DFT results

Q: What does DFT (r2SCAN) give for ZrZnAl₂ (space group P4/mmm, tetragonal)?
A: The zirconium 4d density of states at the Fermi energy per eV per zirconium atom is 0.53, the zinc 3d density of states at the Fermi energy per eV per zinc atom is 0.010 and the aluminum 3p density of states at the Fermi energy per eV per aluminum atom is 0.13.

Q: What does DFT (r2SCAN) give for Sc₂SbSe (space group Pmma, orthorhombic)?
A: The volume per atom is 23.6 Å3/atom.

Task: estimate the DFT (r2SCAN) result for BaRh₂GaP (space group I4mm, tetragonal).
Answer: barium 5p occupation number per atom 5.9, barycentre of the filled part of the Ba 5p band referenced to the Fermi energy -13.89 eV, rhodium 4d occupation number per atom 8.4, barycentre of the filled part of the Rh 4d band referenced to the Fermi energy -3.06 eV, gallium 4s occupation number per atom 1.4 and barycentre of the filled part of the Ga 4s band referenced to the Fermi energy -6.41 eV

Q: What does DFT (r2SCAN) give for Sr₂Pd₄GaSn₃ (space group P4̄m2, tetragonal)?
A: The density of states at the Fermi level is 0.51 per eV per atom.

Task: estimate the DFT (r2SCAN) result for Fe₃Rh₁₂Al (space group P4/mmm, tetragonal).
Answer: Bader volume averaged over Fe sites 9.9 Å^3, Bader volume averaged over Rh sites 15.1 Å^3 and Bader volume averaged over Al sites 5.3 Å^3

Q: What does hybrid DFT (HSE06) give for Sr₄CoRe₂O₁₂ (space group R3̄m, rhombohedral)?
A: The calculated Eg (direct) is 2.15 eV and the calculated Eg^SOC is 2.05 eV.

Task: estimate the DFT (r2SCAN) result for Pt4Cu5Al (space group P-1).
Answer: free-carrier plasma energy without interband screening 5.82 eV, smallest principal Drude plasma energy ħω_p 5.32 eV, −ε1/ε2 at 633 nm 0.24, percentage of solar radiation absorbed by an opaque slab 35 %, visible light transmittance of a 10 nm film 23 % and hyperbolic bandwidth 0.00 eV

Q: What does DFT (r2SCAN) give for Ni₃RuPt (space group P1̄, triclinic)?
A: The nickel 3d occupation number per atom is 8.7, the barycentre of the filled part of the Ni 3d band referenced to the Fermi energy is -2.13 eV, the ruthenium 4d occupation number per atom is 7.3, the barycentre of the filled part of the Ru 4d band referenced to the Fermi energy is -3.05 eV, the platinum 5d occupation number per atom is 9.0 and the barycentre of the filled part of the Pt 5d band referenced to the Fermi energy is -4.04 eV.